- ZrTeS4, neutral Te-on-Zr antisite in a sheet, 36-atom cell, from the pure elements: r2SCAN+D3(BJ) formation enthalpy 5.66 eV
- Fe4Ni3 (R3m), (11-20) surface, 3.7 Å film: PBEsol work function 4.31 eV
- UPt3 (P63/mmc): mBEEF computed band gap 0.00 eV; vs measured: band gap 0 eV (a metal, no gap)
- Co₃IrSb₄P₄ (P1): SCAN (remark: doubtful: it includes the strain energy of another functional's geometry) enthalpy of formation -0.41 eV/atom